{"compound": "CdPb6STe6", "space_group": "R3m, no. 160", "system": "-1.5% biaxial strain in the (0001) plane", "method": "HSE06", "atomic volume [Å³ per atom]": 32}
{"compound": "La2PdZnAs2O2", "space_group": "P-4m2", "system": "+1.6% uniaxial strain along [100]", "method": "HSEsol+SOC", "atomic volume [Å³ per atom]": 18}